[r2SCAN with a full core hole] InGaZnO4 in the amorphous phase, O atom (neighbours Ga at 1.85 Å (which has 4 O), Zn at 2.10 Å (4 O), Zn at 2.14 Å (5 O), In at 2.22 Å (4 O); 2.32 Å from the defect) at an O vacancy (charge 0; the missing O was bonded to 2 In, 1 Ga and 1 Zn; nearest metals In at 2.0 Å, In at 2.1 Å, Ga at 2.4 Å, Zn at 2.4 Å and In at 3.2 Å), broadening = 1 eV, energy calibrated to expt. ZnO peak (remark: not checked against measurements; a learned potential made the glass): peak cross-section of the O K-edge absorption (1st of 4 peaks) = 1.66 Mb, peak cross-section of the O K-edge absorption (2nd of 4 peaks) = 0.50 Mb, peak cross-section of the O K-edge absorption (3rd of 4 peaks) = 0.52 Mb, peak cross-section of the O K-edge absorption (4th of 4 peaks) = 0.40 Mb